DFT results

Formula  Symmetry  System  Method  Remark  Formation enthalpy [eV per atom]
ScSbSeTe2  #160  ultrathin sheet, 1-layer-thick film  optB88-vdW  doubtful: it includes the strain energy of another functional's geometry  -0.73
Cd3S2Te  #12  -  PBEsol  -  -0.41
beta-Y2Si2O7  C2/m  -  LDA  doubtful: it includes the strain energy of another functional's geometry  -3.63
NaLiBi2O6  #155  -  WC  -  -1.11
InSc3O6  #146  -  PBEsol  -  -3.12
SnSi2CGe2  Imm2  -  PBE  doubtful: it includes the strain energy of another functional's geometry  0.39
Ta5NbN3  #8  -  PBEsol  -  -1.07
Ga5N2SbAs2  #1  -  MS2  doubtful: it includes the strain energy of another functional's geometry  -0.14
Fe2CoNi  #123  -  PBE  -  0.00
GeSiO4  Pc  -  RPBE  doubtful: it includes the strain energy of another functional's geometry  -1.98
MoSTe  P3m1  sheet, 1 layer  PBE+D3(BJ)  -  -0.47
ScAgP2S6  #163  ultrathin sheet, 1-layer-thick film  PBE+D3(BJ)  -  -0.69